Calculated properties

Task: estimate the r²SCAN result for Co$_4$FeTi [F$\bar{4}$3m] (remark: doubtful).
Answer: total magnetic moment per atom 1.4 μ_B/atom

Q: What does HISS give for Pb$_3$O$_4$ (trilead tetraoxide) [Pbam] (under 6 GPa)?
A: The electron effective mass m* is 0.47 mₑ.

Task: estimate the HSE result for MgYPd5AsP [P4mm].
Answer: theoretical energy gap 0.0 eV

Task: estimate the MACE-MPA-0 (machine-learned potential) result for EuS$_2$ [P2$_1$/c].
Answer: volume 23 Å³/atom

Task: estimate the r²SCAN result for FO$_4$SeTl$_3$ [I4/mcm] (uniaxial strain ∥ [001]: +2.4%, transverse dimensions constant).
Answer: electron effective mass m* 0.51 mₑ

Task: estimate the HSEsol result for CsBi$_4$Te$_6$ (caesium bismuth telluride) [C2/m] ((100) plane strained biaxially by -1%).
Answer: theoretical energy gap 0.7 eV
In the lab, unstrained CsBi4Te6 (C2/m) shows a band gap of 0.1 eV (approximate value).

Q: What does PET-OMat-S (machine-learned potential) give for AuRuZr$_4$ [P4/mmm]?
A: The elastic stiffness c44 is 56.83 GPa, the Poisson's ratio (Hill) is 0.323, the polycrystalline longitudinal sound velocity is 4.550 km s⁻¹, the v$_t$ (polycrystal) is 2.326 km s⁻¹ and the θ$_D$ from the mean sound velocity is 284.7 K.

Task: estimate the TM result for AlLiNi$_2$ [P4/mmm] (constrained to the MgNi$_2$Al lattice).
Answer: density of states N(E) averaged over approximately E$_F$ ± 0.2 eV 0.476 states/eV per atom and avg. Fermi velocity v$_F$ 4.701 10⁵ m/s

Task: estimate the optB88-vdW result for AlCuO$_3$Zn [P3m1] (remark: doubtful: it includes the strain energy of another functional's geometry).
Answer: formation energy per atom -1.9 eV per atom

Q: What does RPA@r2SCAN give for BCaPd$_3$ [Pm$\bar{3}$m] (remark: doubtful: it includes the strain energy of another functional's geometry)?
A: The formation energy per atom is -0.5 eV per atom.

Q: What does AM05 give for CrRh6Pt [P4/mmm]?
A: The total magnetic moment per atom is 0.1 μ_B/atom.

Task: estimate the r²SCAN result for Cd3ZnS3Te [P3m1] (-1% uniaxial strain along [11-20]).
Answer: a 4.183 Å, lattice constant c 13.87 Å, D$_{calc}$ 4.987 g/cm³, mean distance to the closest neighbouring atom 2.506 Å, smallest first-neighbour distance of tellurium 2.747 Å and maximum distance from Te to its first-shell neighbors 2.813 Å

Task: estimate the optB88-vdW result for Co$_3$NiZr$_2$ [R$\bar{3}$m].
Answer: density of states N(E) averaged over approximately E$_F$ ± 0.2 eV 1.237 states/eV per atom

Q: What does TM give for Fe2PdMn6 [C2/m] (+1.6% biaxial strain in the (001) plane) (remark: not the ground state; doubtful)?
A: The total magnetic moment per atom is 0.5 μ_B/atom.

Q: What does r²SCAN give for Ag2AuCu5 [Amm2]?
A: The density of states N(E) averaged over approximately E$_F$ ± 0.2 eV is 0.269 states/eV per atom.

Task: estimate the SevenNet-0 (machine-learned potential) result for AuCaPd [Imma] (remark: without LO-TO splitting).
Answer: ω$_{max}$(Γ) 202 1/cm